First-principles data

When ScNbAs₂Cl₂ (P-6m2) is calculated with LDA, the N(E) within ~0.2 eV of EF is 0.659 states/eV per atom.
We ran revPBE on AgAuIn₂O₄ (P-6m2) (remark: doubtful) and found that its N(E) within ~0.2 eV of EF is 0.064 states/eV per atom.
We ran revPBE on CrB (Cmcm) (+1.6% biaxial strain in the (001) plane) and found that its N(E) within ~0.2 eV of EF is 0.698 states/eV per atom and its average band velocity magnitude at EF is 3.290 10⁵ m/s.
When Ti₂VTa₂C₅ (R-3m) (ε_biax = +0.75% in the (0001) plane) is calculated with GGA-PBEsol (remark: doubtful: the k-mesh, or the interpolation on it, may be too coarse), the N(E) within ~0.2 eV of EF is 0.350 states/eV per atom.
When VPtTe₄ (P2/m) (under 6 GPa pressure) is calculated with rev-vdW-DF2, the N(E) within ~0.2 eV of EF is 0.551 states/eV per atom, the electron spin polarization in an energy window around EF is 38.89 % and the maximum atom-resolved spin moment is 1.472 μB.
When InGaO3 (R3m) is calculated with SCAN (remark: doubtful), the N(E) within ~0.2 eV of EF is 0.064 states/eV per atom.
When NbSiC2 (P3m1) (+2% biaxial strain in the (0001) plane) is calculated with GGA-PBEsol, the N(E) within ~0.2 eV of EF is 0.313 states/eV per atom, the energy difference ΔE with respect to the unstrained lattice is 9.678 meV/atom and the mean in-plane normal stress in the tension-positive convention is 6.677 GPa.
We ran GGA-PBEsol on MoAl₃ (I4/mmm) and found that its N(E) within ~0.2 eV of EF is 0.777 states/eV per atom, its average band velocity magnitude at EF is 3.032 10⁵ m/s, its single-crystal elastic constant C11 is 166.6 GPa, its single-crystal elastic constant C12 is 187.6 GPa, its single-crystal elastic constant C13 is 84.19 GPa and its single-crystal elastic constant C33 is 268.7 GPa.
When In₃NAs₂ (Immm) is calculated with GGA-PBE, the N(E) within ~0.2 eV of EF is 0.263 states/eV per atom.
We ran r²SCAN on Mn₃AlC (Pm-3m) (under 10 GPa pressure) and found that its N(E) within ~0.2 eV of EF is 0.603 states/eV per atom, its electron spin polarization in an energy window around EF is -31.91 % and its maximum atom-resolved spin moment is 3.018 μB. As measured, Mn3AlC (perovskite type, Pm-3m) at ambient pressure has an ordered moment of 1.25 μB (for Mn).
We ran GGA-PBEsol on LaGa₂ (P6/mmm) and found that its N(E) within ~0.2 eV of EF is 0.552 states/eV per atom, its average band velocity magnitude at EF is 4.570 10⁵ m/s and its m.p. is 1620 K. As measured, it has a melting point of 1450 °C (congruent).
When TiWRuCu (P4mm) (lattice parameters set to TiWAgCu values) is calculated with LDA, the N(E) within ~0.2 eV of EF is 0.737 states/eV per atom and the average band velocity magnitude at EF is 3.161 10⁵ m/s.
When Ca₂TiReO₆ (Fm-3m) is calculated with GGA-PBE, the N(E) within ~0.2 eV of EF is 0.411 states/eV per atom.
When WVS₄ (P-6m2) (ε_biax = -1% in the (0001) plane) is calculated with GGA-PBE, the N(E) within ~0.2 eV of EF is 0.289 states/eV per atom, the electron spin polarization in an energy window around EF is -33.20 % and the maximum atom-resolved spin moment is 0.861 μB.
We ran optB88-vdW on TiNbSi₂ (Immm) (-2.4% strain applied along the [010] axis) and found that its N(E) within ~0.2 eV of EF is 0.534 states/eV per atom and its average band velocity magnitude at EF is 5.101 10⁵ m/s.
When In₂Al₂NAs₃ (Pm) is calculated with LDA, the N(E) within ~0.2 eV of EF is 0.085 states/eV per atom.
We ran GGA-PBEsol on ZrMoCN (P3m1) (-1.5% strain applied along the [0001] axis) and found that its N(E) within ~0.2 eV of EF is 0.706 states/eV per atom, its average band velocity magnitude at EF is 3.151 10⁵ m/s, its energy difference ΔE with respect to the unstrained lattice is 2.434 meV/atom and its uniaxial tensile stress (negative in compression) is -4.459 GPa.
When ordered PbGe₀.₅Sn₀.₅ (Pmm2) is calculated with revPBE, the N(E) within ~0.2 eV of EF is 0.237 states/eV per atom.
When TiMoC₂ (R-3m) (+2.4% axial strain along [0001] at fixed cross-section) is calculated with GGA-PBE, the N(E) within ~0.2 eV of EF is 0.342 states/eV per atom, the average band velocity magnitude at EF is 4.997 10⁵ m/s, the energy difference ΔE with respect to the unstrained lattice is 9.399 meV/atom and the uniaxial tensile stress (negative in compression) is 12.32 GPa.
We ran LAK on Re2Se3Te (P3m1) (at 4 GPa) and found that its N(E) within ~0.2 eV of EF is 0.803 states/eV per atom.
We ran LDA on HfZrC2 (R-3m) (+2.4% biaxial strain in the (11-20) plane) and found that its N(E) within ~0.2 eV of EF is 0.153 states/eV per atom and its average band velocity magnitude at EF is 5.858 10⁵ m/s.
When Ag₆InSn (Pmm2) (+1.5% equibiaxial strain in (100), other strain components zero) is calculated with LDA, the N(E) within ~0.2 eV of EF is 0.317 states/eV per atom, the energy difference ΔE with respect to the unstrained lattice is 5.524 meV/atom and the mean in-plane normal stress in the tension-positive convention is 3.111 GPa.
When CaTaNb2O6 (Amm2) is calculated with LDA (remark: doubtful), the N(E) within ~0.2 eV of EF is 0.307 states/eV per atom.
When AgGaO₂ (P4/mmm) is calculated with LDA, the N(E) within ~0.2 eV of EF is 0.228 states/eV per atom and the average band velocity magnitude at EF is 2.013 10⁵ m/s.